Ca2FP (112) (space group #59) | r2SCAN meta-GGA | IP 3.54 eV
AsI3S24 (space group #160) | r2SCAN meta-GGA | theoretical density 2.43 g/cc | E_hull (compound itself excluded from the hull) -1 meV per atom | cohesive energy E_c 2.78 eV/atom